DFT results

Crystal  Symmetry  Case  observed  Functional  B<sub>0</sub> [GPa]
Gd<sub>2</sub>MgSb<sub>4</sub>  P-4m2  -  -  r²SCAN+rVV10  60
CuSeO<sub>3</sub>  P4/nmm  -  -  r²SCAN+rVV10  63
TiRuTe  F-43m  -  -  DFT-r2SCAN  159
ordered LiTa<sub>0.5</sub>Nb<sub>0.5</sub>O<sub>2</sub>  P-6m2  -  -  DFT-r2SCAN  164
KIr<sub>2</sub>Sb<sub>2</sub>  I4/mmm  -  -  DFT-r2SCAN  47
BaO<sub>2</sub>H<sub>2</sub>(O<sub>2</sub>)  P-1  -  -  DFT-r2SCAN  52
Ce<sub>3</sub>Ni<sub>2</sub>B<sub>2</sub>N<sub>3</sub>  I4/mmm  NM calculation  -  DFT-r2SCAN  180
Hf<sub>2</sub>Ti<sub>2</sub>Ag<sub>3</sub>  I4/mmm  -  -  DFT-r2SCAN  115
SrAuCl  Pnma  -  -  r²SCAN+rVV10  41
TaIr  P4/mmm  -  -  DFT-r2SCAN  297
Tm<sub>3</sub>Cu<sub>4</sub>Ge<sub>4</sub>  Immm  -  -  DFT-PBE  102
W2Fe3Si  P63/mmc  -  -  DFT-r2SCAN  238
ordered ZrHg<sub>0.2</sub>Zn<sub>0.8</sub>  R-3m  -  -  DFT-r2SCAN  115
Y<sub>2</sub>MgMnO<sub>6</sub>  P2<sub>1</sub>/c  -  -  DFT-PBE  164
PbHgF<sub>4</sub>  R-3m  -  -  DFT-r2SCAN  89
Na<sub>2</sub>Mg<sub>3</sub>C<sub>9</sub>Cl<sub>8</sub>  P-3m1  -  -  r²SCAN+rVV10  57
TaRuSb  F-43m  -  -  DFT-r2SCAN  192
Pt<sub>3</sub>B<sub>2</sub>  R-3c  -  -  DFT-r2SCAN  256
CuIrS<sub>3</sub>  Pmma  -  -  DFT-r2SCAN  119
Ti<sub>3</sub>Cr<sub>3</sub>Si<sub>2</sub>B  P-62m  -  -  DFT-r2SCAN  173
BaLa2ZnO5  I4/mcm  -  -  DFT-r2SCAN  118
YbRe<sub>2</sub>  P6<sub>3</sub>/mmc  -  -  DFT-r2SCAN  209
Li2Mg5Ni3O10  P-1  -  -  DFT-r2SCAN  160
B1 BaTe  -  -  bulk modulus 35.8 GPa  r²SCAN+rVV10  32
YPd<sub>2</sub>Si<sub>2</sub>  I4/mmm  -  -  DFT-r2SCAN  142
CuAl<sub>3</sub>O<sub>6</sub>  R3  -  -  DFT-PBE  211
Ce<sub>2</sub>MnN<sub>3</sub>  Immm  -  -  DFT-r2SCAN  159
W<sub>3</sub>Ru<sub>4</sub>B<sub>3</sub>  P6<sub>3</sub>mc  -  -  DFT-r2SCAN  330
NaTl-type LiZn  Fd-3m  -  -  DFT-r2SCAN  48
LaAuSn  P-6m2  -  -  DFT-r2SCAN  74
cubic antiperovskite Sr<sub>3</sub>BiN  -  -  -  DFT-r2SCAN  48
tetragonal BaO2  I4/mmm  -  bulk modulus 105 GPa  DFT-r2SCAN  77